First-principles data

hexagonal InCa3Na3P4 in #186 | r²SCAN (remark: signs depend on the cell's orientation) | electro-optic tensor element r13 3.47 pm/V | electro-optic tensor element r51 2.48 pm/V | electro-optic tensor element r33 -1.21 pm/V
orthorhombic InY3O6 in #36 | r²SCAN | single-crystal elastic constant C11 248 GPa | single-crystal elastic constant C12 83.7 GPa | single-crystal elastic constant C13 86.1 GPa | single-crystal elastic constant C22 207 GPa | single-crystal elastic constant C23 62.5 GPa | single-crystal elastic constant C33 326 GPa
rhombohedral Zr3HfS8 in #166, holes | r2SCAN + SOC (remark: The undoped crystal's own electrons and holes change the coefficient by 10 μV/K or more up to 10¹⁸ per cm³ at 900 K, and the second set's often at heavier doping and lower temperature too. Those values hang on the gap, and on giving electrons and holes the same relaxation time. r2SCAN usually makes a gap too narrow. HSE06 gives these bands a gap of 1.60 eV) | (PF/τ)_max (300 K) 14 ×10¹⁰ W/(m K² s) | (PF/τ)_max (600 K) 35 ×10¹⁰ W/(m K² s) | (PF/τ)_max (900 K) 61 ×10¹⁰ W/(m K² s)
PdPtAuIn in Pmmm | PBEsol + SOC | ρ(300 K) 12.0 μΩ·cm